Computed values

Si dangling bond back-bonded to two Si and one O near the Al2O3/Si(001) interface, 0.6 Å into the Si from interface 1, the upper (001) face of Si against Al2O3, total charge 0, reaction: Si-H + NH3 → Si-NH2 + H2
functional: r2SCAN
remark: one path at one site in one model; the bonds that change differ from those named; not checked against measurements
energy of the initial state with respect to a lone neutral passivated site and a free NH3 molecule: 0.17 eV
TS energy vs. isolated neutral passivated site + NH3(g): 1.20 eV

Ga dangling bond (back-bonds to two As and one O) near Al2O3 on In0.5Ga0.5As(001) with a cation-terminated surface, 0.5 Å into the In0.5Ga0.5As from interface 2, the lower cation-terminated (001) face of In0.5Ga0.5As against Al2O3, total charge 0, reaction: Ga-H + NH3 → Ga-NH2 + H2
functional: r2SCAN
remark: one path at one site in one model; not checked against measurements
energy of the initial state with respect to a lone neutral passivated site and a free NH3 molecule: -0.30 eV
TS energy vs. isolated neutral passivated site + NH3(g): 1.12 eV
EFS relative to isolated neutral passivated site + NH3(g): -0.08 eV